DFT results

Calculations on VCu8 (I4/mmm, tetragonal) with r2SCAN (remark: not the ground state) yield a density of states within about 0.4 eV of the Fermi level of 0.493 states/eV per atom, a spin polarisation near the Fermi level of 25.43 % and a largest spin moment on one atom of 2.104 μB.
With PBEsol, we obtain for Y8GeP3S4 (R-3m, rhombohedral) (remark: doubtful) a density of states within about 0.4 eV of the Fermi level of 0.263 states/eV per atom.
Calculations on Ba3Zn2Ge2 (Immm, orthorhombic) with SOGGA yield a density of states within about 0.4 eV of the Fermi level of 0.648 states/eV per atom.
With SOGGA, we obtain for neutral antisite Al on the La sublattice in MgLaCoAl2 (P4/mmm, tetragonal) (periodic cell with 30 atoms) a density of states within about 0.4 eV of the Fermi level of 0.496 states/eV per atom.
Calculations on Cl on the Te site in Sc10Sb3Te3 (P-62m, hexagonal) (1-in-6 replacement) with r2SCAN+SOC yield a density of states within about 0.4 eV of the Fermi level of 0.804 states/eV per atom.
With r2SCAN, we obtain for In substituting for Si (4-fold site) in Ca2MgPt4Si3 (P-4m2) (1 in 12) a density of states within about 0.4 eV of the Fermi level of 0.461 states/eV per atom.
With LDA, we obtain for SnGeS2SeTe (P1, triclinic) a density of states within about 0.4 eV of the Fermi level of 0.192 states/eV per atom.
Calculations on Ti7Al6 (R-3m) with r2SCAN+D3(BJ)-ATM yield a density of states within about 0.4 eV of the Fermi level of 0.753 states/eV per atom.
With HSE12, we obtain for a neutral Si vacancy (next to 3 C) in Si5C2Sn3 (Cm, monoclinic) (periodic cell with 30 atoms) a density of states within about 0.4 eV of the Fermi level of 0.138 states/eV per atom.
Calculations on SnC4Si7 (Cm, monoclinic) with PBEsol yield a density of states within about 0.4 eV of the Fermi level of 0.242 states/eV per atom.
Calculations on TaRhZn2 (Cmm2) with r2SCAN yield a density of states within about 0.4 eV of the Fermi level of 0.403 states/eV per atom, a shear modulus (Hill average) of 68.75 GPa, a Young's modulus (Hill average) of 179.8 GPa, a Poisson's ratio (Hill average) of 0.308, a longitudinal speed of sound in a polycrystal of 4.610 km/s and a transverse speed of sound in a polycrystal of 2.429 km/s.
Calculations on CoNiCu2 (P3m1) with WC yield a density of states within about 0.4 eV of the Fermi level of 0.872 states/eV per atom, a spin polarisation near the Fermi level of -56.20 % and a largest spin moment on one atom of 1.642 μB.
With rev-vdW-DF2, we obtain for TiAuAl2 (P4/mmm) a density of states within about 0.4 eV of the Fermi level of 0.481 states/eV per atom.
With optB88-vdW, we obtain for TaBSe (R-3m, rhombohedral) a density of states within about 0.4 eV of the Fermi level of 0.199 states/eV per atom.
With HSE06, we obtain for a neutral Cu interstitial in SrNiCuSi (P-6m2, hexagonal) (periodic cell with 32 atoms) a density of states within about 0.4 eV of the Fermi level of 0.373 states/eV per atom.
With r2SCAN, we obtain for Ta2Pd9Zn (P4/mmm, tetragonal) (remark: doubtful) a density of states within about 0.4 eV of the Fermi level of 0.450 states/eV per atom.